Simulation summary

crystal  system  method  result
uncharged aqueous species [MoO$_{2}$F(OH)(H$_{2}$O)$_{2}$]  distorted octahedral, singlet  ωB97M-V/SMD//B3LYP-D4 with no outer waters  WBI of the Mo-F bond 0.55; min. Wiberg BO for Mo–O(oxo) 1.73; largest Wiberg index of the Mo–oxido bonds 1.76; WBO(Mo–OH) 0.78; lowest Mo–OH2 Wiberg bond index 0.17; max. WBI(Mo–OH2) 0.19
[MoO$_{2}$F(OH)$_{3}$]3− in water  distorted octahedral, doublet  ωB97M-V/SMD//B3LYP-D4 with no outer waters  WBI of the Mo-F bond 0.28; min. Wiberg BO for Mo–O(oxo) 1.33; largest Wiberg index of the Mo–oxido bonds 1.51; min. Mo–O(hydroxo) Wiberg bond order (WBO) 0.38; maximum Mo–OH Wiberg bond index 0.48